Calculated properties

1. Lu3AuO6 (P-1), keeping the Lu3CuO6 lattice: SevenNet-l3i5 (machine-learned potential) lowest optical phonon at the zone centre (negative if imaginary) 81.79 cm⁻¹
2. LuCu4In (F-43m), ε_biax = +3.6% in the (001) plane, all other strains zero: r2SCAN meta-GGA lowest optical phonon at the zone centre (negative if imaginary) 98.04 cm⁻¹
3. cubic Ca2Si: r2SCAN meta-GGA lowest optical phonon at the zone centre (negative if imaginary) 194.0 cm⁻¹
4. Bi2OS2 (P4/nmm), -3% (110) biaxial strain: r2SCAN+D3(BJ) lowest optical phonon at the zone centre (negative if imaginary) 25.64 cm⁻¹